Computed values

| compound | case | theory | remark | result |
|---|---|---|---|---|
| a-InGaZnO (In:Ga:Zn = 2:1:1) | In atom (with a share of the trapped electrons; neighbours O at 2.07, 2.12, 2.17, 2.22 and 2.46 Å; nearest metal In at 2.82 Å; 2.6 Å from the defect) at an O vacancy (charge 0; the missing O was bonded to 2 In, 1 Ga and 1 Zn; nearest metals Ga at 2.2 Å, Zn at 2.2 Å, In at 2.3 Å, In at 2.6 Å and In at 3.0 Å) | r2SCAN | not checked against measurements; a learned potential made the glass; includes a lasting rearrangement of the glass; with the core hole its sign may differ | initial-state In 1s core-level binding energy shift relative to the In average in the defect-free film 0.08 eV; In 1s binding energy shift without final-state effects, relative to the same atom in the absence of the defect 0.28 eV |
| dmap adsorbed on Al/Cu-terminated η2-CuAl(001) (axes b < c < a) | dmap: 1-dimethylamino-2-propoxide | rev-vdW-DF2 | - | nearest-neighbour O_ads–Al_surf distance 1.88 Å; nearest-neighbour N_ads–Al_surf distance 2.19 Å; intra-adsorbate C–C bond length 1.52 Å; d(C–O) in the adsorbate 1.43 Å; longest intra-adsorbate C-N bond length 1.49 Å |